formula & space group & system & method & average DOS within approximately ±0.2 eV of the Fermi level [states/eV per atom] & ΔE vs. the undeformed cell [meV/atom] & stress along the uniaxial loading direction (positive for tension) [GPa] \\
\hline
Hf$_{2}$S & P6$_{3}$/mmc & +2.4% uniaxial deformation along [11-20], cell otherwise fixed & LDA & 0.432 & 6.424 & 4.914 \\